First-principles data

| crystal | space group | method | avg. NN distance at the O site (6 neighbors) [Å] |
|---|---|---|---|
| Ga2 O3 Sc1 Zr6 | C2/m | DFT-r2SCAN | 2.295 |